## Al4SbAs3 in P-43m
HSE06 results
remark: doubtful: it includes the strain energy of another functional's geometry
enthalpy of mixing ΔH_mix from the F-43m end members AlAs and AlSb: 29.85 meV/atom